- BaNb5O9Ta2 (space group P4/mmm, tetragonal): PBEsol bulk elastic modulus 228 GPa
- NaO6SbTe (space group P321, trigonal), wavelength: 248, thickness: 2000, diameter: 80, bias: 5, gap: HSE06, bands: semilocal: AMSET (on r2SCAN's bands) electron drift mobility in the photodiode 99.2 cm²/Vs, hole mobility in the photodiode 1.7 cm²/Vs
- PdSe2Tl2 (space group Pbam, orthorhombic), temperature: 300: r²SCAN proportion of heat-carrying phonon scattering due to four-phonon interactions in an r2SCAN BTE calculation at 300 K 25.4 %, cutoff MFP giving half of the total lattice thermal conductivity at 300 K by the BTE with the r2SCAN meta-GGA 2.2 nm
- awaruite (FeNi3): PBEsol average transport spin polarization P (phonon scattering only) 92 %, maximum spin polarization of the phonon-limited current over all directions 92 %, unsigned mean current spin polarisation with phonon scattering alone 92 %, e-ph-limited resistivity at 300 K, minimised over current direction 2.05 μΩ·cm
- Ba3SiO2N2 (space group Pnma), temperature: 300: Boltzmann equation in PET-MAD, on a structure that the potential relaxed and DFT didn't average lattice thermal conductivity at 300 K from the Boltzmann transport equation with a machine-learned potential 0.87 W/(m K), κL along the highest-κL direction (BTE, MLIP, 300 K) 1.06 W/(m K), phonon thermal conductivity κph in the direction where it is lowest, from the Boltzmann equation with an ML potential at 300 K 0.75 W/(m K), ratio of maximum to minimum directional lattice thermal conductivity at 300 K from the Boltzmann transport equation with a machine learning interatomic potential 1.42, mean phonon thermal conductivity κph at 300 K for isotopically pure material (Boltzmann transport, machine-learned force field) 0.87 W/(m K), mean frequency-normalised phonon linewidth at 300 K from MLIP-based Boltzmann transport 5.98 %
- Ba2HfNbO6 (space group Fm-3m): r2SCAN+rVV10 atomic volume 14.0 Å³/atom
- Ca3N3Re (space group Cmcm, orthorhombic): r²SCAN elastic shear modulus 60 GPa, E 148 GPa
- AlCu3 (space group C2/m, monoclinic): r²SCAN computed band-gap energy 0.00 eV
- B3Ga3O13Zn4 (space group P-43n, cubic): r²SCAN bulk elastic modulus 152 GPa
- BBeNZr2 (space group R-3m, rhombohedral): r²SCAN r2SCAN plasma frequency 3.85 eV, 300 K resistivity of 8-nm-wide square nanowires calculated with the r²SCAN functional 35.7 μΩ·cm, Ziman resistivity ρe-ph at T = 77 K 0.66 μΩ·cm, r2SCAN Drude scattering time τ at 300 K 26.8 fs, phonon-limited temperature coefficient of resistivity α (r2SCAN, 300 K) 0.485 % per K, resistivity anisotropy ρ_max/ρ_min (r2SCAN) 1.29
- Cs2Mg3Te4 (space group Ibam, orthorhombic), temperature: 300: Boltzmann equation in PET-MAD, on a structure that the potential relaxed and DFT didn't proportion of lattice thermal conductivity due to interband phonon tunnelling at 300 K (Boltzmann transport, machine-learned interatomic potential) 17.20 %, relative contribution of four-phonon processes to the scattering of heat-carrying modes at 300 K, from the Boltzmann transport equation with a machine-learned potential 16.7 %, cutoff MFP giving half of the total lattice thermal conductivity at 300 K by the BTE with a machine-learned force field 8.3 nm, lattice contribution to the a-axis thermal conductivity at 300 K (MLFF + BTE) 0.76 W/(m K), MLIP-based phonon thermal conductivity in the b direction at 300 K from Boltzmann transport theory 0.66 W/(m K), lattice thermal conductivity along the c axis at 300 K (BTE, MLIP) 0.42 W/(m K)
- La2S2Si2Sr (space group R-3m, rhombohedral): r²SCAN atomic volume 24.5 Å³/atom
- Mo3GeB4 (space group P-6m2), spin-orbit: if heavy: linear response in r2SCAN electron-phonon coupling strength 0.73
- Ru3ScTi2 (space group P4/mmm, tetragonal), spin-orbit: if heavy: phonons alone in r2SCAN, at 300 K resistivity due to phonon scattering at 300 K, calculated with the r2SCAN functional and any correction for spin-orbit interaction 4.85 μΩ·cm, electron MFP at 300 K (r²SCAN, incl. SOC correction if any) 30.0 nm
- In4Se5 (space group C2, monoclinic): r2SCAN+rVV10 density 5.72 g/cm^3, ΔE vs. competing phases 5 meV per atom, cohesive energy per atom 3.34 eV/atom
- Ga2GeTe2 (space group R3m, rhombohedral): HSE06+D3 formation energy from the elements -0.32 eV/atom